{"compound": "180-degree domain wall lying in (010) in ferroelectric Pca21 ZrO2", "system": "with the tetragonal pattern kept and the polar layers in register, at +1% biaxial strain across the polar axis", "method": "HSE06 on r²SCAN+rVV10 geometries", "remark": "not checked against measurements", "wall energy [mJ/m²]": 240.9, "barrier for the whole wall to move one step (with oxygen staying in its cation tetrahedron) [mJ/m²]": 19.3}